Within r²SCAN, a Rh-for-Hf substitution (Rh_Hf) in HZO (HfZrO4) [Pc, No. 7] (net spin moment: 1 μB for charge -4, 0 μB for charge -5, metastable defect configuration for charge -4) (remark: it has rearranged away from the named sites; one charge is never the lowest (negative U); such barriers missed their lab check, and real ones can be far lower) is found to have a height of the crossing point above the initial-state minimum in the configuration coordinate diagram, electron capture at q = -4 of 0.04 eV and a Marcus barrier for electron capture in charge state -4 of 0.03 eV.
Within r²SCAN, the S-vacancy pair (S_N–V_Ga) in wurtzite gallium(III) nitride [P6_3mc, No. 186] (total magnetization (μB): 1 for q = -1, 0 for q = -2) (remark: such barriers missed their lab check, and real ones can be far lower) is found to have a height of the crossing point above the initial-state minimum in the configuration coordinate diagram, electron capture at q = -1 of 0.07 eV, a Marcus barrier for electron capture in charge state -1 of 0.16 eV and a ΔE_b for h⁺ capture (Marcus), initial charge state -2 of 0.51 eV.
Mg on Si's site next to Ti on Si's site in 4H-SiC [P63mc] (on the hexagonal site of Si and the quasi-cubic site of Si, net spin 3 μB at charge +1 and 2 μB at charge 0) was studied in HSE (remark: the spin is unsure; the pair isn't bound at some charges; such barriers missed their lab check, and real ones can be far lower), where its E_b,p (classical, CC diagram, q = 0 before capture) equals 0.01 eV and its ΔE_b for h⁺ capture (Marcus), initial charge state 0 equals 0.01 eV.
Ti on Hf's site next to a vacancy of O in monoclinic HfO2 [P21/c] (on the O site with 3 Hf neighbours at a mean 2.08 Å, net spin 2 μB at charge 0 and 1 μB at charge -1, in a metastable form at charge -1) was studied in HSE (remark: such barriers missed their lab check, and real ones can be far lower), where its height of the crossing point above the initial-state minimum in the configuration coordinate diagram, electron capture at q = 0 equals 0.03 eV and its Marcus barrier for electron capture in charge state 0 equals 0.01 eV.
The Ge-Pt pair (Ge_Si–Pt_Si) in diamond cubic silicon (total magnetization (μB): 0 for q = +2, 1 for q = +1) was studied in HISS (remark: the pair isn't bound at some charges; from an extrapolated curve; such barriers missed their lab check, and real ones can be far lower), where its height of the crossing point above the initial-state minimum in the configuration coordinate diagram, electron capture at q = +2 equals 2.04 eV.
Within DD-r²SCAN, an Ag-for-Zr substitution (Ag_Zr) in monoclinic zirconium dioxide [P2_1/c, No. 14] (net spin moment: 1 μB for charge +2, 0 μB for charge +1, metastable defect configuration for charge +1) (remark: the same atoms are lower as another defect; the host also self-traps holes; from an extrapolated curve; such barriers missed their lab check, and real ones can be far lower) is found to have an E_b,p (classical, CC diagram, q = +1 before capture) of 0.03 eV and a ΔE_b for h⁺ capture (Marcus), initial charge state +1 of 0.04 eV.
Within DD-r²SCAN, the Ca-vacancy pair (Ca_Ga–V_Ga) in β-gallium(III) oxide (4-fold O-coordinated Ga site (mean distance 1.84 Å) and 4-fold O-coordinated Ga site (mean distance 1.84 Å), total magnetic moment 4 μB for q = +2 and 3 μB for q = +1, metastable configuration for q = +1) (remark: it has rearranged away from the named sites; one charge is never the lowest (negative U); the same atoms are lower as another defect; the spin is unsure; from an extrapolated curve; such barriers missed their lab check, and real ones can be far lower) is found to have a height of the crossing point above the initial-state minimum in the configuration coordinate diagram, electron capture at q = +2 of 1.11 eV.
Within HISS, Pb on Mg's site in MgO [Fm-3m] (net spin 1 μB at charge +1 and 0 μB at charge 0) (remark: such barriers missed their lab check, and real ones can be far lower) is found to have a height of the crossing point above the initial-state minimum in the configuration coordinate diagram, electron capture at q = +1 of 1.31 eV, a Marcus barrier for electron capture in charge state +1 of 1.47 eV, an E_b,p (classical, CC diagram, q = 0 before capture) of 1.46 eV and a ΔE_b for h⁺ capture (Marcus), initial charge state 0 of 1.11 eV.
Within r²SCAN, the O-vacancy pair (O_N–V_N) in β-silicon nitride [P6_3/m, No. 176] (on N bonded to 3 Si at 1.73 Å on average and N bonded to 3 Si at 1.74 Å on average, magnetization 1 μB per cell at charge -1 and 0 μB per cell at charge -2) (remark: such barriers missed their lab check, and real ones can be far lower) is found to have a height of the crossing point above the initial-state minimum in the configuration coordinate diagram, electron capture at q = -1 of 0.13 eV, a Marcus barrier for electron capture in charge state -1 of 0.06 eV and a ΔE_b for h⁺ capture (Marcus), initial charge state -2 of 2.00 eV.
A Ta interstitial defect (Ta_i) in α-aluminum oxide [R-3c, No. 167] (total magnetization (μB): 1 for q = +2, 2 for q = +1) was studied in HISS (remark: one charge is never the lowest (negative U); such barriers missed their lab check, and real ones can be far lower), where its height of the crossing point above the initial-state minimum in the configuration coordinate diagram, electron capture at q = +2 equals 1.23 eV and its Marcus barrier for electron capture in charge state +2 equals 1.16 eV.
Within HSE, Re on Ti's site in rutile TiO2 [P42/mnm] (net spin 3 μB at charge 0 and 4 μB at charge -1) (remark: the spin is unsure; depends on the cell's size; from an extrapolated curve; such barriers missed their lab check, and real ones can be far lower) is found to have a height of the crossing point above the initial-state minimum in the configuration coordinate diagram, electron capture at q = 0 of 0.08 eV and a Marcus barrier for electron capture in charge state 0 of 0.08 eV.
The N-vacancy pair (N_O–V_O) in bixbyite indium(III) oxide (net spin moment: 1 μB for charge +2, 0 μB for charge +1, metastable defect configuration for charge +1) was studied in HSE (remark: one charge is never the lowest (negative U); the host also self-traps holes; from an extrapolated curve; such barriers missed their lab check, and real ones can be far lower), where its E_b,p (classical, CC diagram, q = +1 before capture) equals 0.03 eV.